First-principles data

HSE06 ΔSCF run on SiO2 on Si(001) (model 2), O atom (bonded to 2 Si at 1.69 Å with an angle of 139°; 2.0 Å into the Si from the interface) in a stack (remark: atoms' shifts narrowly missed their lab check; one small model of the interface; includes this model's interface dipole) finished: ΔE_B(O 1s) referenced to the average line position inside the a-SiO₂ layer = -1.46 eV
PBEsol ΔSCF on r2SCAN+rVV10 geometries run on 4H-SiC(0001) with each outermost Si capped by one OH, O atom (bonded to O of the surface; accepting 2 H bonds from O) of adsorbed atomic O, at a coverage of 1.02/nm² (remark: not checked against measurements; an idealized termination; at best metastable, as a reacted form is lower; less sure, as electrons probably drifted into a level that the hole pulls down) finished: XPS chemical shift of O 1s vs. O bonded to 2 H in H₂O(g) = -3.60 eV
r2SCAN ΔSCF on r2SCAN+rVV10 geometries run on clean (010) surface of β-Ga₂O₃, O atom (in ClMoO2; bonded to Mo, and to Ga of the surface) of the adsorbed product of the step MoO2Cl2 → MoO2Cl* + Cl*, at a coverage of 0.73/nm² (remark: not checked against measurements; the surface is metastable, as it has a lower form; the product may have lower forms) finished: O 1s core-level shift with respect to Mo-bound O in gaseous MoO₂Cl₂ = -1.45 eV, initial-state part of BE(O 1s) − BE(1s of Mo-bonded O in MoO₂Cl₂ gas) = -0.08 eV, screening contribution to the O 1s binding energy shift with respect to O bound to Mo in gaseous MoO₂Cl₂ = -1.37 eV
HSE06 ΔSCF on r2SCAN geometries run on monoclinic HfO2 (P21/c), vacancy of O, charge +2, on the O site with 3 Hf at 2.04 to 2.14 Å, atom: O with 4 Hf at 2.08 to 2.40 Å, 2.1 Å from the defect (remark: such values missed their lab check) finished: O 1s core-level shift relative to the same site in the perfect crystal = 0.90 eV, ΔE_B(O 1s) relative to the perfect-crystal O site average = 1.16 eV
LAK ΔSCF on r2SCAN geometries run on amorphous In-Ga oxide (In:Ga = 2:1), O atom (neighbours Ga at 1.86 Å (which has 4 O), Ga at 1.92 Å (4 O), Ga at 1.95 Å (5 O)), defect-free, quenched sample 1 (remark: not checked against measurements; a learned potential made the glass) finished: XPS chemical shift ΔE_b of the O 1s level relative to its mean in the defect-free film = 0.91 eV
HSE06 ΔSCF on r2SCAN+rVV10 geometries run on F-terminated amorphous Al₂O₃ (7.2 F nm⁻²), O atom (bonded to C) of intact adsorbed CO, at a coverage of 0.90/nm² (remark: not checked against measurements; one small patch, and a learned potential made the glass; the surface is metastable, as it has a lower form; less sure, as electrons probably drifted into a level that the hole pulls down) finished: O 1s core-level shift with respect to C-bound O in gaseous CO = 0.46 eV
HSE06 ΔSCF on r2SCAN geometries run on In-Ga-Zn oxide (amorphous, 5:1:6 metal atomic ratio), O atom (neighbours Ga at 1.86 Å (which has 4 O), Zn at 1.99 Å (4 O), Zn at 1.99 Å (4 O), In at 2.24 Å (6 O)), non-defective cell, melt-quench realization 3 (remark: not checked against measurements; a learned potential made the glass) finished: XPS chemical shift ΔE_b of the O 1s level relative to its mean in the defect-free film = 0.27 eV
r2SCAN ΔSCF on HSE06 geometries run on amorphous Al₂O₃ film on amorphous In₃GaZn₂O₈, O atom (bonded to 1 H at 0.98 Å, 1 Zn at 1.95 Å and 1 In at 2.16 Å; bonded to the added H; 4.1 Å into the amorphous In3GaZn2O8 from the interface) at an O vacancy with added 2 H (charge +2; 6.0 Å into the amorphous In3GaZn2O8 from the interface) in a stack (remark: atoms' shifts narrowly missed their lab check; one small model of the interface; includes a wider rearrangement of the stack; the passivant doesn't stay bonded at the defect) finished: O 1s binding energy shift relative to the average inside the defect-free amorphous In₃GaZn₂O₈ = 1.90 eV
PBEsol ΔSCF on r2SCAN geometries run on TiN(001)/m-HfO₂(010)/TiN(001) stack, O atom (bonded to 4 Hf at 2.18 to 2.65 Å; 2.1 Å from the defect's centre; 3.8 Å into the monoclinic HfO2(010) from the electrode's outer plane) at interstitial H (1.7 Å into the monoclinic HfO2(010) from the electrode's outer plane) in a stack (remark: atoms' shifts narrowly missed their lab check; one small model of the interface; the stack has a lower, rebuilt form; includes a wider rearrangement of the stack; atoms move off their sites; the shift's zero is unsure by a few tenths of an eV) finished: oxygen 1s core-electron binding energy relative to its average between 3 and 5.5 Å from the metal in defect-free monoclinic HfO₂(010) = -0.42 eV, O 1s binding-energy shift excluding final-state screening, referenced to the average 3 to 5.5 Å from the metal in monoclinic HfO₂(010) without the defect = 0.01 eV, total minus initial-state O 1s binding-energy shift, both referenced to the average 3–5.5 Å from the metal in monoclinic HfO₂(010) without the defect = -0.43 eV
r2SCAN ΔSCF on HSE06 geometries run on amorphous HfO₂ film on amorphous InGa₃Zn₂O₈, O atom (bonded to 3 Hf at 2.02 to 2.29 Å; 2.1 Å from the defect's centre; 5.6 Å into the amorphous HfO2 from the interface) at an O vacancy (charge +2; 5.8 Å into the amorphous HfO2 from the interface) in a stack (remark: atoms' shifts narrowly missed their lab check; one small model of the interface; includes this model's interface dipole) finished: O 1s binding energy shift relative to the average inside the defect-free amorphous InGa₃Zn₂O₈ = -0.36 eV
HSE06 ΔSCF on r2SCAN geometries run on hafnium zirconate (Pc, monoclinic), Nᵢ, polar orthorhombic phase, Hf and Zr in alternate (001) planes, charge +3, atom: O with 1 N at 1.43 Å, 2 Hf at 2.17 to 2.61 Å and 1 Zr at 2.39 Å, 1.4 Å from the defect (remark: such values missed their lab check) finished: O 1s core-level shift relative to the same site in the perfect crystal = 3.70 eV, ΔE_B(O 1s) relative to the perfect-crystal O site average = 3.46 eV
HSE06 ΔSCF on r2SCAN geometries run on HfSiO4 (I41/amd), Si on Hf's site, charge -2, atom: O with 2 Si at 1.63 to 1.91 Å and 1 Hf at 2.22 Å, 1.9 Å from the defect (remark: such values missed their lab check) finished: O 1s binding energy shift with respect to the pristine bulk = -0.61 eV
PBEsol ΔSCF on r2SCAN+rVV10 geometries run on bare Ir(111) slab, O atom (in C4CrO4; bonded to C; O-C 1.15 Å; one of 3 alike) of reacted Cr(CO)6 (split into C4CrO4 (on Ir) and 2 × CO (on Ir)), at a coverage of 0.98/nm² (remark: not checked against measurements; other products may be lower) finished: O 1s XPS chemical shift referenced to O bonded to C in the free Cr(CO)₆ molecule after addition of the adsorbate-free surface's work function = -2.51 eV
HSE06 ΔSCF on r2SCAN geometries run on InGaZnO4 (P2/m), Zn on Ga's site next to interstitial H, Ga and Zn ordered in rows, charge 0, atom: O with 1 H at 0.97 Å and 3 Zn at 2.00 to 2.10 Å, 1.0 Å from the defect (remark: such values missed their lab check) finished: O 1s core-level shift relative to the same site in the perfect crystal = 1.37 eV, ΔE_B(O 1s) relative to the perfect-crystal O site average = 1.43 eV
PBEsol ΔSCF on r2SCAN+rVV10 geometries run on bare Rh(111), O atom (bonded to C, and to Rh of the surface) of intact adsorbed EtCOOH, coverage 1.01 per nm² (remark: not checked against measurements) finished: core-level O 1s binding-energy shift (relative to O bonded to C in gaseous EtCOOH, after adding the adsorbate-free surface's work function) = -0.70 eV
LAK ΔSCF on r2SCAN geometries run on In-Ga-Zn oxide (amorphous, 4:1:1 metal atomic ratio), O atom (neighbours Ga at 1.88 Å (which has 5 O), In at 2.03 Å (5 O), In at 2.15 Å (6 O); 2.77 Å from the defect) at interstitial H (charge -1; as H on metal; nearest metals Zn at 1.8 Å, In at 1.8 Å, In at 2.8 Å, Ga at 2.9 Å and In at 3.0 Å) (remark: not checked against measurements; a learned potential made the glass; usually not the lowest form at this charge; without the cell's charged background, about 0.2 eV higher per unit of positive charge) finished: XPS chemical shift ΔE_b of the O 1s level relative to its mean in the defect-free film = -0.04 eV